First-principles data

LuMg₂ [Fd3̄m, #227]
functional: DFT-r2SCAN
density: 5.01 g/cm³
energy above competing phases: -8 meV/atom
cohesive energy: 2.63 eV/atom
states at Fermi level: 0.81 per eV per atom

olivine-type NaGdGeO₄
functional: DFT-r2SCAN
density: 5.28 g/cm³
energy above competing phases: -31 meV/atom
cohesive energy: 5.54 eV/atom